DFT results

Co$_{5}$Al$_{7}$ (No. 38), strained +4.5% in shear between [100] and [010]
functional: r²SCAN
net moment: 0.3 μB per atom

Fe$_{12}$NiPd$_{3}$ (No. 221)
functional: r²SCAN
net moment: 2.3 μB per atom

Ce$_{2}$AsCl$_{2}$I (No. 99), uniaxially strained by +1% along [001]
functional: LAK
net moment: 0.3 μB per atom

Ba$_{3}$ScMn$_{2}$O$_{9}$ (No. 164)
functional: TM
net moment: 0.0 μB per atom

WTi$_{2}$Se$_{6}$ (No. 162)
functional: r²SCAN
net moment: 0.2 μB per atom

Pt2CoNi9 (P4/mmm)
functional: PBEsol
net moment: 0.7 μB per atom

Cs2RbFeF6 (I4/m), spins alternating (001) planes
functional: HSE06
net moment: 0.0 μB per atom

CrGeAl2 (I4/mmm), at 10 GPa
functional: BEEF-vdW
net moment: 0.0 μB per atom

Ta$_{2}$Ag$_{9}$Ni (No. 123), lattice parameters set to Ta$_{2}$Pt$_{9}$Ni values
functional: HISS
remark: doubtful
net moment: 0.4 μB per atom

Fe3PdNi12 (P4/mmm), +4.5% shear strain between [001] and [110]
functional: r²SCAN
net moment: 1.1 μB per atom

PuBi (Fm-3m)
functional: PBEsol+SOC
net moment: 2.4 μB per atom

RhO$_{2}$ (No. 166), lattice parameters set to CoO$_{2}$ values
functional: MS-B86bl
net moment: 0.3 μB per atom

Fe$_{3}$SiTe$_{2}$ (No. 194)
functional: LDA
net moment: 1.0 μB per atom

IrCo$_{4}$Ag (No. 156)
functional: PBEsol+SOC
net moment: 1.1 μB per atom

MgCr$_{3}$VTe$_{8}$ (No. 160)
functional: r²SCAN
net moment: 0.7 μB per atom

Ni$_{2}$Co$_{3}$ (No. 139), lattice parameters set to Rh$_{2}$Co$_{3}$ values
functional: PBEsol
net moment: 1.3 μB per atom
measured: unstrained Co0.6Ni0.4 (alloy, Fm-3m): saturation moment per atom 1.33 μB

VS$_{2}$ (No. 205), moments at tetrahedral angles
functional: LDA+U
net moment: 0.0 μB per atom

VCdBr$_{4}$ (No. 12), uud spin arrangement
functional: r2SCAN+D3(BJ)
net moment: 0.2 μB per atom

CoPtNi (No. 156), biaxially strained by +3% in the (11$\bar{2}$0) plane
functional: WC
net moment: 0.9 μB per atom

Sr$_{2}$CrTaO$_{6}$ (No. 127), FM
functional: HSE06
net moment: 0.3 μB per atom

SmMn$_{2}$Sn$_{2}$ (No. 139)
functional: SCAN+rVV10
net moment: 1.2 μB per atom

FeCo$_{2}$B (No. 62), +1% biaxial strain in (100), no Poisson relaxation
functional: r²SCAN
net moment: 1.4 μB per atom

Lu$_{4}$Sc$_{2}$RhO$_{12}$ (No. 1)
functional: vdW-DF-C09
net moment: 0.2 μB per atom

CrRu$_{2}$ZnN (No. 123)
functional: GAM
net moment: 0.5 μB per atom